First-principles data

ordered In0.875Al0.125As0.625Sb0.375 (space group Pm) / r²SCAN+rVV10 / computed energy separation between the highest filled and lowest empty states: 0.023 eV
ordered Sn0.125Ge0.75Si0.125 (space group P3m1), Ge-site Bi (site 8 of 12), 1-in-36 replacement / hybrid DFT (HSE06) / computed energy separation between the highest filled and lowest empty states: 0.000 eV
ordered Hg0.75Zn0.25Se0.25Te0.75 (space group Pmm2) / DFT (r2SCAN) / computed energy separation between the highest filled and lowest empty states: 0.000 eV
tungsten tetrachloride (WCl4) (space group C2/m), neutral W vacancy, calculated in a cell of 40 atoms / rVV10 / computed energy separation between the highest filled and lowest empty states: 0.000 eV
CaVF5 (space group C2/c) / DFT (PBEsol) / computed energy separation between the highest filled and lowest empty states: 0.000 eV
α-MoO3 (space group Pnma), Re substituting for Mo, 25% Re / r²SCAN+rVV10 / computed energy separation between the highest filled and lowest empty states: 0.000 eV
ordered GaP0.625Sb0.375 (space group R3), neutral native P interstitial, calculated in a cell of 32 atoms / hybrid DFT (HSE06) / computed energy separation between the highest filled and lowest empty states: 0.000 eV
ordered GaTe0.375Se0.625 (space group P3m1), Se-site Sb (site 5 of 5), with 20% antimony / DFT-LDA / computed energy separation between the highest filled and lowest empty states: 0.000 eV
PbCdSTe (space group Pmm2), neutral S vacancy (next to 2 Cd and 4 Pb), 32-atom cell / DFT-LDA / computed energy separation between the highest filled and lowest empty states: 0.000 eV
SnGe9Si6 (space group R3m), neutral Si vacancy (site 4 of 6), 48-atom cell / TASK (remark: doubtful: a label or description may not fit the structure that was computed) / computed energy separation between the highest filled and lowest empty states: 0.000 eV
Co2WSi3 (space group P-4m2), neutral W vacancy, 24-atom cell / DFT (r2SCAN) / computed energy separation between the highest filled and lowest empty states: 0.000 eV
Sc2GeSe4 (space group I41/amd), In substituting for Ge, 1 in 4 / DFT (PBEsol) / computed energy separation between the highest filled and lowest empty states: 0.000 eV
chalcostibite copper antimony disulfide, Cu-site Ti, with 12.5% titanium / hybrid DFT (HSE06) (remark: doubtful: the moment doesn't fit the electron count, so bands are partly filled on this k-mesh) / computed energy separation between the highest filled and lowest empty states: 0.000 eV / cell spin magnetic moment: 0.500 Bohr magnetons / maximum spin magnetic moment on a single atom: 0.561 Bohr magnetons
PdLiRbF6 (space group P312), neutral H interstitial, calculated in a cell of 27 atoms / DFT (PBEsol) / computed energy separation between the highest filled and lowest empty states: 0.603 eV
W2Mo2STe7 (space group P3m1), neutral Te vacancy (site 6 of 7), 36-atom cell / rVV10 / computed energy separation between the highest filled and lowest empty states: 0.039 eV
Ge6SSe4Te (space group P3m1), neutral Se-on-Ge antisite defect (site 6 of 6), calculated in a cell of 48 atoms / DFT-LDA / computed energy separation between the highest filled and lowest empty states: 0.000 eV